r²SCAN run on nickel monoboride in #62 finished: vibrational contribution to the free energy at 50 K = 71 meV/atom, vibrational contribution to the free energy at 100 K = 70 meV/atom, vibrational contribution to the free energy at 200 K = 62 meV/atom, vibrational contribution to the free energy at 298 K = 48 meV/atom, vibrational contribution to the free energy at 600 K = -32 meV/atom, vibrational contribution to the free energy at 1000 K = -193 meV/atom
r²SCAN run on TmCuW2O8 in P2/c finished: Tm rms displacement from equilibrium along a, ⟨u_a²⟩^(1/2), at 298 K = 0.093 angstrom, rms displacement of Tm along the b axis at 298 K = 0.090 angstrom, 298 K rms displacement ⟨u_c²⟩^(1/2) of thulium atoms = 0.080 angstrom, Cu rms displacement from equilibrium along a, ⟨u_a²⟩^(1/2), at 298 K = 0.092 angstrom, rms displacement of Cu along the b axis at 298 K = 0.154 angstrom, 298 K rms displacement ⟨u_c²⟩^(1/2) of copper atoms = 0.104 angstrom